DFT results

According to DSH, AlGaS<sub>2</sub>Te in Imm2, #44 (1/1 SL) has an absorption edge at α = 10 μm⁻¹ of 4.028 eV, a reflectivity at 589 nm of 17.04 %, a 589 nm refractive index of 2.406, a k at 589 nm of 0.000, a 193 nm refractive index of 2.774 and a k at 193 nm of 1.639.
According to evGW0@r2SCAN, Mg<sub>2</sub>SnGeO<sub>6</sub> in Amm2, #38 (2/2 SL) has a median of the optical transition energies of 12.59 eV.
According to PET-OMat-S (machine-learned potential), Zr<sub>8</sub>Cu<sub>2</sub>AsP in P422, #89 (1/1 SL) has a bulk modulus of 111 GPa.
According to HSE, MoNi3Cu2Pd2 in Pmm2 (1 + 1 superlattice) (remark: doubtful: it includes the strain energy of another functional's geometry) has an enthalpy of formation of 0.20 eV/atom.
According to r²SCAN, CaIrPtGe<sub>2</sub> in P4/nmm, #129 has an enthalpy of formation of -0.80 eV/atom.
According to MACE-MPA-0 (machine-learned potential), LaBrClI in P-1, #2 (2/2 SL) has a VRH shear modulus G of 12.84 GPa, a polycrystalline Young's modulus (Hill) of 32.54 GPa, a polycrystalline Poisson's ratio ν (Hill average) of 0.267, a longitudinal wave velocity of the polycrystalline aggregate of 2.909 km/s, a transverse acoustic velocity v<sub>T</sub> in polycrystalline form of 1.641 km/s and a Debye temperature Θ<sub>D</sub> from the average sound velocity of 169.1 K.
According to PET-OMat-S (machine-learned potential), Hf<sub>2</sub>CoIrNi<sub>2</sub>Si<sub>6</sub> in R3m, #160 (2/2 SL) has an atomic volume of 15.2 Å^3/atom.
According to GGA-PBEsol, Na<sub>2</sub>SrCaSb<sub>2</sub> in P-4m2, #115 (1/1 SL) has an atomic volume of 34.3 Å^3/atom.
According to HSE, MgTaPtAu in P4mm, #99 (1/1 SL) has a density of electronic states g(E) within roughly 0.4 eV on either side of the Fermi level of 0.418 states/eV per atom.
At the GGA-PBEsol level, ZnSiSbAs in Pc, #7 (2/2 SL) shows an enthalpy of formation of -0.03 eV/atom.
According to CAM-B3LYP, Al<sub>2</sub>SeSBr<sub>2</sub> in Pm, #6 has an absorption edge at α = 10 μm⁻¹ of 8.123 eV, a reflectivity at 589 nm of 8.769 %, a 589 nm refractive index of 1.841, a k at 589 nm of 0.000, a 193 nm refractive index of 2.128 and a k at 193 nm of 0.000.
According to GGA-PBEsol, YLuTa<sub>2</sub>N<sub>4</sub> in P-3m1, #164 (1/1 SL) has an atomic volume of 11.6 Å^3/atom.